DFT results

cubic K2O(111)/monoclinic Te2O5(100) interface
functional: r2SCAN+rVV10
work of separation: 1.74 J/m²
shortest distance across: 1.86 Å
interface dipole: -5.51 eV

cubic Li(100)/cubic Rh2P(100) interface
functional: r2SCAN+rVV10
work of separation: 2.57 J/m²
shortest distance across: 2.39 Å
contact potential: -1.64 eV